crystal, space group, system, method, remark, surface energy [J/m²]
K4ZnSb2, R-3m, "(11-20) surface, 14.8 Å film", HSE06, -, 0.26
monoclinic Al4CoNi2, "C2/m, no. 12", "(001) surface, thickness t = 12.4 Å", r²SCAN, -, 2.50
hexagonal ordered Mg0.5Zn0.5S0.5Se0.5, "P6_3mc, no. 186", "(10-10) surface, thickness t = 10.4 Å", AM05, doubtful: it includes the strain energy of another functional's geometry, 0.56
monoclinic CaGe2Zn3, "C2/m, no. 12", "(100) surface, thickness t = 14.4 Å", vdW-DF2, doubtful: it includes the strain energy of another functional's geometry, 0.74
tetragonal Co5FeNi2, "I4/mmm, no. 139", "(100) surface, thickness t = 5.2 Å", EAM (force field), -, 1.98
orthorhombic Hg3SSe2, "Cmc2_1, no. 36", "(100) surface, thickness t = 12.8 Å", r²SCAN, -, 0.16
tetragonal NiV8, "I4/mmm, no. 139", "(100) surface, thickness t = 17.4 Å", MEAM (force field), -, 2.59
orthorhombic BiO8SbY2, "Cmmm, no. 65", "(010) surface, thickness t = 7.2 Å", HSE06, -, 0.56
orthorhombic Ag6Au2Sb, "Immm, no. 71", "(010) surface, thickness t = 4.3 Å", PET-MAD-S 1.6 (machine-learned potential), -, 0.99
tetragonal CuGe2Hf, "P4/nmm, no. 129", "(101) surface, thickness t = 10.4 Å", PBEsol, -, 1.80
tetragonal CuSr2, "I4/mmm, no. 139", "(110) surface, thickness t = 8.0 Å", HSE06, doubtful: it includes the strain energy of another functional's geometry, 0.41
tetragonal Au2EuGe2, "I4/mmm, no. 139", "(100) surface, thickness t = 4.4 Å", LDA+U+SOC, doubtful: it includes the strain energy of another functional's geometry, 0.99
monoclinic ordered GaP0.6As0.4, "Cm, no. 8", "(010) surface, thickness t = 3.9 Å", r²SCAN, -, 0.64
rhombohedral NiRhSb2Ti2, "R3m, no. 160", "(11-20) surface, thickness t = 8.4 Å", PET-OMat-S (machine-learned potential), -, 1.30
InGaNSb, Pmn21, "(100) surface, 7.6 Å film", r²SCAN+SOC, -, 0.33
D019 Fe3Ge, P63/mmc, "(10-10) surface, 8.8 Å film", r²SCAN, doubtful: it includes the strain energy of another functional's geometry, 1.43
monoclinic HfSe3Tl2, "P2_1/m, no. 11", "(010) surface, thickness t = 5.9 Å", PBEsol, -, 0.44
tetragonal Ir8V, "I4/mmm, no. 139", "(110) surface, thickness t = 11.4 Å", HSE06, doubtful: it includes the strain energy of another functional's geometry, 3.20
Cd4HgS4Se, Imm2, "(010) surface, 8.3 Å film", HSE06, -, 0.33
monoclinic BaGaLiP2, "C2/m, no. 12", "(100) surface, thickness t = 10.8 Å", PET-OMAD-S+D3(BJ) (machine-learned potential), -, 1.23
monoclinic CoRh2Se6, "C2/m, no. 12", "(110) surface, thickness t = 14.3 Å", MACE-MPA-0 (machine-learned potential), -, 0.84
trigonal Ga3N2P, "P3m1, no. 156", "(11-20) surface, thickness t = 10.2 Å", HSE06, doubtful: it includes the strain energy of another functional's geometry, 0.54
Ta3Nb3Pt2, R32, "(10-10) surface, 6.3 Å film", r²SCAN, -, 2.69
PtAg, R-3m, "(10-11) surface, 9.6 Å film", PET-OMat-S (machine-learned potential), -, 1.12